Calculated properties

crystal; space group; functional; E_form [eV per atom]
Mg2CoSn; P63/mmc; r²SCAN; -0.03
ScAm2TaO7; Imma; r²SCAN; -3.43
Ti2Si3; Fmmm; r²SCAN; -0.55
Sc8As3PTe4; R-3m; r²SCAN; -1.53
SrSn(PO4)2; C2/m; r²SCAN; -2.58
RbCrV2O7; P2/c; r²SCAN+U; -2.40
C2H4N3O4PZn; Pca21; r²SCAN+rVV10; -0.94
PbInS2Cl; P21/m; r²SCAN+rVV10; -0.88
AcON; C2/m; r²SCAN; -2.35
Fe3Ni2Pd; Cmmm; r²SCAN; -0.09
K2BaUF8; I-4m2; r²SCAN+U; -3.79
CaY2In; P4/mmm; r²SCAN; -0.29